crystal & space group & case & method & remark & result \\
\hline
rhombohedral SnSi$_{4}$Ge$_{5}$ & R3m & (10-10) in-plane biaxial strain of -1.5% & DFT-PBEsol & - & calculated band-gap energy 0.0 eV \\
monoclinic ZrPtS$_{2}$Se$_{2}$ & P2/m & - & PBE+D3(BJ) & - & mean bond length between the Zr site and its 6 nearest neighbours 2.635 Å \\
Tl2Na2PBr & P4mm & - & DFT (LDA) & - & mean atomic volume 26 Å³ per atom \\
rhombohedral FeCoC$_{2}$O$_{6}$ & R-3 & under biaxial strain of -2.4% in the (0001) plane, other dimensions fixed & DFT (LDA) & - & mean nearest-neighbor separation 1.429 Å; shortest O nearest-neighbour distance 1.284 Å; longest O–neighbour distance in the first coordination sphere 1.284 Å \\
monoclinic Hg$_{2}$Zn$_{2}$S$_{3}$Se & Pm & - & Stillinger-Weber (force field) & - & min. optical phonon freq. at Γ (imag. as negative) 55.37 cm⁻¹ \\
rhombohedral GaSbTe$_{3}$ & R3m & - & PBE+D3(BJ) & - & electronic DOS in a window of about ±0.2 eV centered on the Fermi energy 0.333 states/eV per atom \\
trigonal PbHgSSe & P3m1 & - & DFT-PBE & doubtful: the gap is so narrow that the bands may be inverted & electron effective mass m* 0.09 m_0 \\
rhombohedral GeSi$_{3}$O$_{8}$ & R3m & - & DFT-PBEsol & - & mean atomic volume 18 Å³ per atom \\